DFT results

Formula & Symmetry & Functional & Formation energy from the elements [eV atom⁻¹] \\
\hline
La3Al4 & Immm & SG4 & -0.36 \\